1. reaction 1/2 [Cu(Me-amd)]2(g) + 1/2 Al(CH3)3(g) → Cu(s) + 1/2 Al(Me-amd)(CH3)2(g) + 1/2 HMe-amd(g) + 1/4 C2H4(g), HMe-amd: N,N'-dimethylacetamidine, Me-amd: N,N'-dimethylacetamidinate: rev-vdW-DF2 (remark: this method missed its lab check, putting depositions too far uphill) ΔE_elec of reaction -1.09 eV, reaction free energy at 200 °C with each gas at 1 bar -1.29 eV, reaction free energy at 300 °C with each gas at 1 bar -1.34 eV, reaction free energy at 400 °C with each gas at 1 bar -1.38 eV